{"formula": "delafossite PdCoO2", "case": "Sb-for-Pd substitution, substitution level 1/7", "xc": "r2SCAN+SOC", "DOS near E_F (about ±0.4 eV) [states/eV per atom]": 0.261}
{"formula": "Cd5S3Se2", "sg": "Imm2, #44", "case": "neutral S vacancy (site 2 of 2), 30 atoms/cell", "xc": "DFT (LDA)", "computed largest E_g near the Fermi energy [eV]": 1.148, "computed occupied-unoccupied gap [eV]": 1.148}
{"formula": "Fe2PdAl2B2", "sg": "Cmmm, #65", "case": "(100) facet, 5.8 Å slab", "xc": "HISS", "DOS near E_F (about ±0.2 eV) [states/eV per atom]": 0.168, "spin polarisation near the Fermi level [%]": 12.13, "largest on-site spin moment [μB]": 2.627}
{"formula": "Nb2W2MoC5", "sg": "P3m1, #156", "case": "neutral Mo vacancy, 40-atom host supercell, chemical potentials taken from the elemental phases", "xc": "DFT (r2SCAN)", "defect formation energy [eV]": 5.7}
{"formula": "InAl3AsP3", "sg": "Pmm2", "xc": "DD-RSH-CAM", "computed VBM–CBM gap [eV]": 2.1}
{"formula": "Mg2Y3Sc", "sg": "P4/mmm, #123", "case": "neutral Y vacancy (next to 8 Mg and 6 Y), 54-atom host supercell, chemical potentials taken from the elemental phases", "xc": "DFT (LDA)", "remark": "doubtful: it includes the strain energy of another functional's geometry", "defect formation energy [eV]": 1.7}
{"formula": "YZn2Ga", "sg": "P6_3/mmc, #194", "case": "(10-10) facet, 11.1 Å slab", "xc": "r2SCAN-L", "work function [eV]": 3.1}
{"formula": "InGeS3", "sg": "C2/m, #12", "xc": "r2SCAN+D3(BJ)", "cell length a [Å]": 12.34, "length of lattice vector b [Å]": 3.627, "length of lattice vector c [Å]": 10.11, "density [g/cc]": 4.163, "mean nearest-neighbor separation [Å]": 2.313, "angle β between the conventional lattice vectors a and c [deg]": 90.76}
{"formula": "Rb3CrH6", "sg": "Fm-3m, #225", "case": "neutral Cr vacancy, 40 atoms/cell", "xc": "DFT (r2SCAN)", "remark": "doubtful: the moment doesn't fit the electron count, so bands are partly filled on this k-mesh", "net spin magnetic moment per cell [μB]": 9.25, "largest on-site spin moment [μB]": 2.153}
{"formula": "Sc4SeS2", "sg": "R-3m", "case": "neutral S vacancy, 28-atom cell", "xc": "hybrid DFT (HSE06)", "DOS near E_F (about ±0.4 eV) [states/eV per atom]": 0.484}
{"formula": "Ag3SnSe3", "sg": "R-3, #148", "case": "neutral Sn-on-Ag antisite defect, 28-atom host supercell, chemical potentials taken from the elemental phases", "xc": "DFT-PBEsol", "defect formation energy [eV]": -0.3}
{"formula": "palladous bromide (PdBr2)", "sg": "P4_2/mnm, #136", "case": "Se-for-Br substitution, dopant: Se, 12.5%", "xc": "PBEsol+DMFT", "maximum long-time d-shell magnetic moment in the paramagnetic phase [μB]": 0.190, "largest instantaneous d-shell moment m_inst [μB]": 0.984}
{"formula": "VNiGa", "sg": "P6_3/mmc, #194", "case": "(11-20) facet, 8.2 Å slab", "xc": "r2SCAN+SOC", "work function [eV]": 5.0}
{"formula": "Ta3Mo", "sg": "C2/m", "case": "(100) surface, 13.8 Å film", "xc": "N12", "work function [eV]": 4.4}
{"formula": "lanthanum aluminum germanide (LaAlGe)", "sg": "P6_3/mmc, #194", "case": "neutral La vacancy (site 2 of 2), 48-atom host supercell, chemical potentials taken from the elemental phases", "xc": "DFT (r2SCAN)", "defect formation energy [eV]": 3.2}
{"formula": "BaAgCuSb2", "sg": "P4/nmm, #129", "case": "(100) facet, 9.4 Å slab", "xc": "PET-OMat-S (machine-learned potential)", "surface energy per unit area [J m-2]": 0.5}
{"formula": "Ru8PtRh3", "sg": "C2, #5", "case": "large pair separation", "xc": "DFT (r2SCAN)", "cell length a [Å]": 10.16, "length of lattice vector b [Å]": 9.399, "length of lattice vector c [Å]": 6.915, "shortest Pt–Pt distance [Å]": 4.292}
{"formula": "Nb3MnS6", "sg": "P6_322, #182", "case": "Cd-for-Mn substitution, substitution level 1/4", "xc": "OFR2", "DOS near E_F (about ±0.4 eV) [states/eV per atom]": 0.372, "spin polarisation near the Fermi level [%]": 39.13, "net spin magnetic moment per cell [μB]": 12.42, "largest on-site spin moment [μB]": 4.073}
{"formula": "TiWN2", "sg": "P3m1, #156", "case": "O-for-N substitution (next to 1 Ti and 3 W), dopant: O, 25%", "xc": "SCAN", "DOS near E_F (about ±0.4 eV) [states/eV per atom]": 0.472}
{"formula": "CV2", "case": "(110) film, about 7 Å thick", "xc": "hybrid DFT (HSE06)", "work function [eV]": 2.9}
{"formula": "FePt4", "sg": "R-3m", "xc": "DFT-PBEsol", "computed VBM–CBM gap [eV]": 0.0}
{"formula": "Y7Sc7Te2Se12", "sg": "P1", "case": "close pair", "xc": "DFT (r2SCAN)", "DOS near E_F (about ±0.4 eV) [states/eV per atom]": 0.559}
{"formula": "Ge8SSe2Te5", "sg": "P1, #1", "case": "neutral Se vacancy (site 2 of 2), 48 atoms/cell", "xc": "DFT-PBEsol", "average outward movement of the atoms coordinating the defect site [Å]": -0.311, "largest atomic shift in the host crystal [Å]": 1.052}
{"formula": "Mg5Zn3O8", "sg": "F222, #22", "case": "neutral F interstitial defect, 32 atoms/cell", "xc": "rev-vdW-DF2", "remark": "doubtful", "computed largest E_g near the Fermi energy [eV]": 1.697}
{"formula": "copper(II) tetracyanidoborate (CuB2C8N8)", "case": "P-for-N substitution (site 1 of 3) in a sheet, substitution level 1/8", "xc": "optPBE-vdW", "remark": "doubtful", "ionization potential (IP) [eV]": 7.0}
{"formula": "Sc3Pd2Cu", "sg": "P-3m1, #164", "case": "(10-10) facet, 8.0 Å slab", "xc": "hybrid DFT (HSE06)", "computed VBM–CBM gap [eV]": 0.0}
{"formula": "Mg3YCu8", "sg": "P1, #1", "case": "neutral Mg vacancy (next to 12 Cu, 1 Mg and 3 Y), 36-atom host supercell, chemical potentials taken from the elemental phases", "xc": "SevenNet-l3i5 (machine-learned potential)", "defect formation energy [eV]": 1.1}
{"formula": "Sc2Pd4ZnIn", "sg": "R-3m", "case": "(10-10) surface, 3.9 Å film", "xc": "hybrid DFT (HSE06)", "DOS near E_F (about ±0.2 eV) [states/eV per atom]": 0.443}
{"formula": "Sn4GeSe10", "sg": "P-3m1", "case": "neutral Li interstitial, 45-atom cell", "xc": "r2SCAN+D3(BJ)", "computed largest E_g near the Fermi energy [eV]": 0.328, "computed occupied-unoccupied gap [eV]": 0.000}
{"formula": "HfTi2SnS8", "sg": "P2/m, #10", "case": "neutral S vacancy (next to 2 Sn and 1 Ti), 24 atoms/cell", "xc": "rev-vdW-DF2", "DOS near E_F (about ±0.4 eV) [states/eV per atom]": 0.214}
{"formula": "Sr2Ga3Al", "sg": "P-6m2", "xc": "DFT (r2SCAN)", "cell length a [Å]": 4.338, "length of lattice vector c [Å]": 9.654}
{"formula": "Sc4AsTe3", "sg": "Cmmm, #65", "case": "P-for-As substitution, substitution level 1/4", "xc": "DFT-PBEsol", "DOS near E_F (about ±0.4 eV) [states/eV per atom]": 0.552}